Simulation summary

monoclinic hafnium dioxide, complex formed by a vacant oxygen site and a lanthanum substitutional on hafnium (VO–LaHf), charge +2, spin 1/2, on the O site with 3 Hf at a mean 2.08 Å, about C1 symmetry, nucleus: La with 8 O at 2.22 to 3.26 Å, part of the defect, 3.26 Å from the atom with the most spin by HSE06 (remark: the isotropic part lacks core polarization) → isotropic ¹³⁹La hyperfine coupling a -8.07 MHz, axial ¹³⁹La hyperfine coupling b (A∥ = a + 2b) 0.79 MHz
H atom adsorbed on Ru(0001) at a C₆H₆ precoverage of 1.3 nm⁻², 1.59 nm² surface supercell by rev-vdW-DF2 → net Bader charge on the adsorbate -0.27 e, work function change on adsorption -0.04 eV, highest harmonic wavenumber of the adsorbate 1101 cm-1
amorphous InGaZnO4 of low density (4.75 g/cm³), Ga atom (bonded to 4 O at 1.83 to 1.89 Å), defect-free, quenched sample 8 by LAK on r2SCAN geometries (remark: such values missed their lab check; a learned potential made the glass) → quadrupole coupling C_Q of ⁷¹Ga -17.8 MHz
gaseous MoBr5, name: molybdenum pentabromide by B2GP-PLYP-D3(BJ)//ωB97X-D3(BJ) (remark: not checked against measurements) → vertical ionization energy 8.31 eV, vertical electron affinity 3.18 eV, adiabatic electron affinity 3.87 eV, anion vertical detachment energy 3.87 eV
MoOBr₃ adsorbed on the (110) facet of tetragonal-phase MoSi₂ terminated by molybdenum and silicon by detailed balance with unit sticking on optB88-vdW//rev-vdW-DF2 (remark: the same calculation in rev-vdW-DF2 missed its lab check on binding energies) → log10 of the desorption rate constant in s⁻¹ (200 °C) -31.9, log10 of the desorption rate constant in s⁻¹ (300 °C) -23.0, log10 of the desorption rate constant in s⁻¹ (400 °C) -16.7
gas-phase reaction InMe2(OiPr) + H2O → InMe(OH)(OiPr) + CH4 by ωB97M(2)//PBE0-D3(BJ) (remark: not checked against measurements; the barrier from the reactants' complex may be much higher) → activation enthalpy at 298 K (one step, from separated reactants) 60.1 kJ/mol
an O vacancy near the interface of amorphous Al2O3 on bixbyite In2O3(001), 1.2 Å into the amorphous Al2O3 from interface 1, at a site bonded to 2 Al + 1 In by r²SCAN (remark: one site in one model; shallow levels aren't counted; a lower structure may be missing) → stable charge across the gap of bixbyite In2O3 2 e
P42/nmc tetragonal HfO₂, Ba on 3.12% of cation sites, compensating O vacancies on 1.56% of O sites, epitaxially strained to the (111) plane of the polar phase at +1% biaxial strain, in its own lowest-energy orientation, single Hf₃₁BaO₆₃ SQS by HSE06 on r2SCAN+rVV10 geometries (remark: not checked against measurements; the tetragonal cell is distorted, and is tetragonal only on average) → highest filled level relative to the polar Pca21 film's (aligned at the anions) 0.00 eV, lowest empty level relative to the polar Pca21 film's (aligned at the anions) 0.31 eV